Q: What does r2SCAN give for the (110) surface of CuZn2GaS4 (I-42m) (ending in CuGaS2 over Zn2S2, from the bulk band edges)?
A: The VBM depth below vacuum is 5.56 eV.

Q: What does HSE06 give for a (001)-oriented Y₂Cu₂O₅ surface (Pna2₁) (half a layer of O termination above Cu, from the bulk band edges)?
A: The VBM depth below vacuum is 6.64 eV.

Task: estimate the HSE06 result for a (011)-oriented orthorhombic HgO surface (O termination above 2 Hg, from the bulk band edges).
Answer: VBM depth below vacuum 7.16 eV

Q: What does HSE06 give for the (110) surface of Al5O6(BO3) (Cmc21) (ending in B over O, from the bulk band edges)?
A: The VBM depth below vacuum is 9.21 eV.

Task: estimate the HSE06 result for a (101̄)-oriented AgPO₃ surface (P2₁/c) (O termination above Ag, PO₂, O and P, from the bulk band edges).
Answer: VBM depth below vacuum 7.57 eV

Task: estimate the r2SCAN+U result for the (100) surface of AgCoPO4 (P-1) (ending in O over O and AgP, from the bulk band edges).
Answer: VBM depth below vacuum 6.59 eV

Q: What does r2SCAN give for the (22-1) surface of KYW2O8 (C2/c) (ending in half a plane of O over O, KWO, half a plane of O and YO, from the bulk band edges)?
A: The VBM depth below vacuum is 7.93 eV.

Task: estimate the r2SCAN+U result for a (001)-oriented double perovskite Ca₂FeMoO₆ surface (2 O termination above FeMo, from the bulk band edges).
Answer: VBM depth below vacuum 4.85 eV

Task: estimate the HSE06 result for a (100)-oriented ordered CuIn₀.₅Al₀.₅Se₀.₅S₁.₅ surface (P1) (Cu termination above S, from the bulk band edges).
Answer: VBM depth below vacuum 6.02 eV

Task: estimate the HSE06 result for a (0001)-oriented InGeSe₃ surface (P3̄1m) (3 Se termination above Ge, from the bulk band edges).
Answer: VBM depth below vacuum 6.23 eV

Q: What does HSE06 give for the (101) surface of LuCu2O4 (I41/a) (ending in O over LuO, from the bulk band edges)?
A: The VBM depth below vacuum is 6.53 eV.

Q: What does HSE06 give for a (010)-oriented SrO₂ surface (Pnma) (SrO₂ termination above SrO₂, from the bulk band edges)?
A: The VBM depth below vacuum is 4.80 eV.

Q: What does r2SCAN+rVV10 give for a (101̄2)-oriented YAgTe₂ surface (P3m1) (AgTe termination above Y, from the bulk band edges)?
A: The VBM depth below vacuum is 5.19 eV.

Task: estimate the HSE06 result for the (111) surface of Pb3SnTe4 (P4/mmm) (ending in SnTe over PbTe, from the bulk band edges).
Answer: VBM depth below vacuum 4.37 eV

Task: estimate the r2SCAN+rVV10 result for a (210)-oriented BaAg₂Te₂ surface (Pnma) (Te termination above Te and Ba, from the bulk band edges).
Answer: VBM depth below vacuum 4.60 eV

Task: estimate the HSE06 result for a (0001)-oriented GeAs₄Se₇ surface (P3̄m1) (Se termination above As, Se and Ge, from the bulk band edges).
Answer: VBM depth below vacuum 5.27 eV

Q: What does HSE06 give for a (101̄1)-oriented CuFeO₃ surface (R3̄) (O termination above Cu, O and Fe, from the bulk band edges)?
A: The VBM depth below vacuum is 7.23 eV.

Q: What does HSE06 give for a (001)-oriented La₂BiCuS₅ surface (Pnma) (Cu termination above S, from the bulk band edges)?
A: The VBM depth below vacuum is 5.51 eV.

Q: What does HSE06 give for the (011) surface of Ag2SiO3 (P212121) (ending in Ag over half a plane of Ag and O, from the bulk band edges)?
A: The VBM depth below vacuum is 5.27 eV.

Task: estimate the HSE06 result for a (110)-oriented beta-NH₄LiSO₄ surface (Pna2₁) (O termination above 2 H, from the bulk band edges).
Answer: VBM depth below vacuum 7.68 eV

Task: estimate the r2SCAN result for the (10-1) surface of AgMn(PO4)2 (C2/m) (ending in O over O and 2 O, from the bulk band edges).
Answer: VBM depth below vacuum 8.05 eV

Q: What does HSE06 give for a (111)-oriented Heusler Ru₂TiSn surface (half a layer of Ti termination above Ru, from the bulk band edges)?
A: The VBM depth below vacuum is 2.93 eV.

Q: What does HSE06 give for a (100)-oriented Cs₂CuF₆ surface (I4/mmm) (2 F termination above Cs₂CuF₂, from the bulk band edges)?
A: The VBM depth below vacuum is 9.65 eV.

Q: What does HSE06 give for a (011̄8)-oriented ordered Hg₀.₅Cd₀.₅S surface (R3m) (CdS (out of HgCdS₂) termination above HgCdS₂, from the bulk band edges)?
A: The VBM depth below vacuum is 6.56 eV.